Computed values

| crystal | symmetry | case | functional | result |
|---|---|---|---|---|
| NaCl-type thorium monophosphide | - | (100) surface | PET-MAD | H<sub>2</sub> dissociation TS energy from a machine-learning potential on structures it optimized 1.01 eV; dissociative adsorption energy of H<sub>2</sub> with fragments on neighboring sites, relaxed and evaluated with a machine-learned potential 0.71 eV |
| Mg<sub>5</sub>Ni<sub>3</sub>Si<sub>4</sub> | No. 6 | (100) surface | PET-MAD | H<sub>2</sub> dissociation TS energy from a machine-learning potential on structures it optimized 0.69 eV; dissociative adsorption energy of H<sub>2</sub> with fragments on neighboring sites, relaxed and evaluated with a machine-learned potential -0.52 eV |
| LaAlSi<sub>2</sub> | No. 164 | (01-12) surface | PET-MAD | H<sub>2</sub> dissociation TS energy from a machine-learning potential on structures it optimized 0.25 eV; MLIP molecular adsorption energy of H<sub>2</sub> (MLIP-relaxed structures) -0.21 eV; dissociative adsorption energy of H<sub>2</sub> with fragments on neighboring sites, relaxed and evaluated with a machine-learned potential -0.09 eV |